a mean-field microkinetic model on r2SCAN+rVV10//rev-vdW-DF2 (worse than guessing on published processes) gives thermal ALD of Ir on Ir(100) from Ir(hfac)(CO)2, then Si2H6 (doses: 10 Pa for 2 s then 100 Pa for 10 s, with 5 s purges, hfac: hexafluoroacetylacetonate) (remark: this model missed its lab check; the model has no sink for the precursor's carbon, so any that stays limits growth; no growth of Ir, with solid Ir3Si5 favoured; that may be false, as this functional puts deposition too far uphill) a net growth per cycle of iridium at a deposition temperature of 300 °C of 0.00 atoms/nm².